Calculated properties

Formula	Symmetry	System	Functional	Remark	Result
PdIrGeSi	No. 99	-	r²SCAN+SOC	-	density of states within about 0.2 eV of the Fermi energy 0.412 states/eV per atom; mean Fermi velocity ⟨v$_{F}$⟩ 5.289 10⁵ m/s
SrRu$_{2}$P$_{2}$ (strontium ruthenium phosphide)	No. 139	-	LAK	-	density of states within about 0.2 eV of the Fermi energy 0.322 states/eV per atom
Fe$_{3}$PtNi$_{2}$ intermetallic	No. 156	-	DFT-LDA	-	density of states within about 0.2 eV of the Fermi energy 1.076 states/eV per atom; spin polarisation of the electronic states near the Fermi level -55.60 %; largest atomic spin magnetic moment 2.652 Bohr magnetons
ZrMoS$_{4}$ (zirconium molybdenum sulfide)	No. 6	+3% (001) biaxial strain	rVV10	-	density of states within about 0.2 eV of the Fermi energy 0.732 states/eV per atom; E$_{strain}$ 21.19 meV atom⁻¹; ⟨σ$_{∥}$⟩ (tension positive) 5.313 GPa
Pt4Pd3Si	I4/mmm	+2.25% shear strain between [110] and [001]	rev-vdW-DF2	-	density of states within about 0.2 eV of the Fermi energy 1.010 states/eV per atom
CoPdNi$_{4}$ intermetallic	No. 65	+0.75% (001) biaxial strain	DFT (PBEsol)	-	density of states within about 0.2 eV of the Fermi energy 1.379 states/eV per atom; spin polarisation of the electronic states near the Fermi level -79.14 %; largest atomic spin magnetic moment 1.860 Bohr magnetons; E$_{strain}$ 1.107 meV atom⁻¹; ⟨σ$_{∥}$⟩ (tension positive) 2.033 GPa
ZnGeSe$_{3}$	No. 148	-	DFT-LDA	doubtful: it relaxed to a cell whose proportions differ from the given one's by over 8%	density of states within about 0.2 eV of the Fermi energy 0.127 states/eV per atom; Hill-averaged shear modulus G$_{H}$ 15.67 GPa; Young's modulus (Voigt–Reuss–Hill average) 42.00 GPa; single-crystal elastic constant C11 131.3 GPa; single-crystal elastic constant C12 57.17 GPa; single-crystal elastic constant C13 20.37 GPa
hexagonal vanadium diboride	-	-	DFT (PBEsol)	-	density of states within about 0.2 eV of the Fermi energy 0.398 states/eV per atom; mean Fermi velocity ⟨v$_{F}$⟩ 4.985 10⁵ m/s